Computed values

compound	space group	method	modulus of rigidity [GPa]	modulus of elasticity [GPa]
B6SZr4	P6_3/mmc	DFT (PBEsol)	203	470
Zn3Ga4N6	Pnnm	r2SCAN meta-GGA	37	96
Ga2Se5	I4/m	r²SCAN+rVV10	27	62
AlFe4Si3	P4/mmm	r2SCAN meta-GGA	165	408
BaEr2PtO5	Pnma	r2SCAN meta-GGA	58	150
Po2Te3Zr	Cmcm	r²SCAN+D4	10	26
LiO6ScTi2	R3	r2SCAN meta-GGA	80	204
Dy2Ge2O7	Fd-3m	r2SCAN meta-GGA	126	318
B6H24LaY	Fm-3	r2SCAN meta-GGA	15	38
BaLaScZrO6	Pc	r2SCAN meta-GGA	85	216
BiIO7S	P2_1/c	r²SCAN+rVV10	28	73
NiGeO3	R-3	r2SCAN meta-GGA	105	271
Mg2IrAuSb2	P-4m2	r²SCAN+rVV10	38	102
Cs2Mo4O13	P6_3	r²SCAN+U	15	38
NiO6V2	C2/m	r²SCAN+U	40	100
CsK2P	P6_3mc	r²SCAN+rVV10	6	15